Calculated properties

Task: estimate the GGA-PBEsol result for monoclinic AuZn5 (010) in P21/m, #11 (film thickness 8.0 Å).
Answer: work function 3.91 eV

Q: What does LDA give for Ga3NAs2 in Pmm2?
A: The calculated occupied-unoccupied gap is 0.000 eV.

Q: What does SCAN+rVV10 give for monoclinic S4SnW in Cm, #8?
A: The density of states N(E) averaged over approximately EF ± 0.4 eV is 0.303 states/eV per atom.

Q: What does PET-OMAD-S (machine-learned potential) give for an arsenic-for-sulfur substitution (next to 1 Cd and 3 Mg) in trigonal Cd2MgS2Te in P3m1, #156 (1 out of 18)?
A: The substitution energy E_sub is 2.12 eV.